When YSc3In3N7 (No. 107) ([110], [001] shear strain component = +5.4%) is calculated with PET-OMat-S (machine-learned potential), the ΔE vs. the undeformed cell is 14.21 meV/atom and the tangential stress is 6.711 GPa. When LiCoF4 (P21/c) (-3% uniaxial strain along [100]) is calculated with AM05 (remark: not the ground state), the magnetic moment is 0.7 Bohr magnetons per atom. We ran DFT-LDA on Mo2SSeTe2 (No. 8) and found that its hole effective mass (harmonic mean over directions) is 1.404 mₑ. We ran PET-OMat-S (machine-learned potential) on Fe4STe3 (No. 25) (biaxially strained by +2% in the (100) plane, cell otherwise fixed) and found that its ΔE vs. the undeformed cell is 1.306 meV/atom and its mean biaxial stress (tension positive) is 0.443 GPa. We ran DFT (PBE) on VPt2Se4Te2 (C2/m) and found that its calculated band gap is 0.0 eV. We ran PET-MAD-S 1.6 (machine-learned potential) on Na2NiO2 (No. 71) (ε = +3% along [100], all other strain components zero) and found that its softest optical mode frequency at q = 0 (negative if unstable) is 145.9 cm^-1. When Ti4Co5Pt (No. 123) is calculated with SevenNet-l3i5 (machine-learned potential), the volume is 13 A^3/atom. We ran DFT (PBE) on Co2GeSi (No. 4) (-0.5% [010] uniaxial strain) and found that its ΔE vs. the undeformed cell is 0.215 meV/atom and its uniaxial normal stress (compression negative) is -1.128 GPa.